Computed values

gaseous As(NMe2)3, name: tris(dimethylamino)arsine
functional: G0W0@ωB97X-D3(BJ)//ωB97X-D3(BJ)
binding energy of occupied level 7 (counted from the highest, with levels of like energy grouped): 12.8 eV
binding energy of occupied level 8 (counted from the highest, with levels of like energy grouped): 13.1 eV
binding energy of occupied level 9 (counted from the highest, with levels of like energy grouped): 13.6 eV
binding energy of occupied level 10 (counted from the highest, with levels of like energy grouped): 13.9 eV
binding energy of occupied level 11 (counted from the highest, with levels of like energy grouped): 14.2 eV
binding energy of occupied level 12 (counted from the highest, with levels of like energy grouped): 14.5 eV

polar orthorhombic (Pca21) HfO2 with Y on 12.5% of the cation sites and compensating vacancies on 3.12% of the O sites, (001) film at -2% biaxial strain, one quasi-random Hf28Y4O62 cell, single domain, axis 1 the long one and 3 along the polarization as counted from fluorite
functional: DFT (r2SCAN)
remark: not checked against measurements
elastic constant C44: 81 GPa
elastic constant C55: 70 GPa
elastic constant C66: 115 GPa

Pd atom inserted into amorphous TaC, relaxed from the largest voids, site-averaged
functional: PBEsol on r2SCAN geometries
remark: not checked against measurements; a learned potential made the glass; the glass settled further at some sites
solution energy (against bulk Pd): -0.80 eV

initially bare tetragonal SrTiO3(001), TiO2-ended, after replacing 7.4 O per nm² by 2 Cl each, reaction O(surface) + 2 HCl(g) → 2 Cl(surface) + H2O(g), 1.21 nm² cell
functional: HSE06//r2SCAN+rVV10
remark: not checked against measurements; a rebuilt layer, which a real surface needn't reach
mean reaction energy (from zero up to this coverage): -1.15 eV
mean reaction energy (from 5.0 per nm² up to this coverage): -0.62 eV

CH2CH2OH on O-precovered Mo(110) (10.7 O/nm²), 1.12 nm² surface supercell
functional: rev-vdW-DF2
remark: this method missed its lab check on clean surfaces; the layer rearranges into a lower form than its reference; the layer has a lower arrangement that the search missed
formation energy (against CH4(g), H2O(g) and H2(g)): 1.02 eV
change in adsorption energy from the clean surface (positive if weaker): 0.12 eV

O vacancy near the interface of nitrided SiO2 on 4H-SiC(11-20), interface 1, depth 3.4 Å into a-SiO2, 2 silicon neighbors
functional: DFT (r2SCAN)
remark: one site in one model; shallow levels aren't counted
stable charge across the gap of 4H-SiC: 0.00 e

gaseous Se(NEtMe)2, name: bis(ethylmethylamido)selenium
functional: G0W0@ωB97X-D3(BJ)//ωB97X-D3(BJ)
binding energy of occupied level 13 (counted from the highest, with levels of like energy grouped): 15.1 eV
binding energy of occupied level 14 (counted from the highest, with levels of like energy grouped): 15.7 eV
binding energy of occupied level 15 (counted from the highest, with levels of like energy grouped): 16.1 eV
binding energy of occupied level 16 (counted from the highest, with levels of like energy grouped): 18.5 eV
binding energy of occupied level 17 (counted from the highest, with levels of like energy grouped): 19.6 eV

HfO2 [Pca21], Sr on Hf's site next to Sr on Hf's site, in its lowest form at each charge
functional: DD-r2SCAN
remark: not checked against measurements
transition level above valence band (-1/-2): 1.58 eV
pressure coefficient of the transition level's height above the valence band (-1/-2): 11 meV/GPa
pressure coefficient of the transition level's depth below the conduction band (-1/-2): 0 meV/GPa

the gas-phase dissociative electron attachment e⁻ + PtF(acac) → PtF + acac⁻, acac: acetylacetonato
functional: B2GP-PLYP-D3(BJ)//ωB97X-D3(BJ)
remark: not checked against measurements
thermochemical threshold energy at 0 K: 1.13 eV

cubic Sc2O3 [Ia-3], H migration by the interstitial mechanism, path: the lowest for long-range travel, charge -1
functional: DFT (r2SCAN)
remark: a rival form or path lies close; not checked against measurements
migration barrier at a hydrostatic volume change of -1.5%: 1.545 eV
migration barrier at a hydrostatic volume change of +1.5%: 1.499 eV
migration barrier at -2% biaxial strain in the (001) plane in the most favourable orientation: 1.419 eV
migration barrier at -1% strain under uniaxial stress along [110] in the most favourable orientation: 1.491 eV
migration barrier at +1% strain under uniaxial stress along [110] in the most favourable orientation: 1.468 eV

vacant O site near the interface of SiO2 on the (001) surface of Si0.5Ge0.5 strained to Si, 5.7 Å into the amorphous SiO2 from interface 1, total charge 0, reaction: Si-Si + a free H atom → Si• + H-Si, or a bridge of H
functional: r2SCAN+rVV10
remark: one path at one site in one model; not checked against measurements
reverse barrier: 1.66 eV

bare GaN(10-10), intact adsorbed Mo(CO)6, coverage 1.01 per nm²
functional: r2SCAN on r2SCAN+rVV10 geometries
shift of the vacuum level by the adsorbate (relative to the adsorbate-free surface): -0.29 eV